With G₀W₀@r2SCAN (with r2SCAN's spin-orbit coupling added), we obtain for NbWONI₄ in P1, #1 a calculated Eg^dir (G0W0+SOC) of 2.44 eV and a calculated Eg,dir − Eg (G0W0+SOC) of 0.17 eV.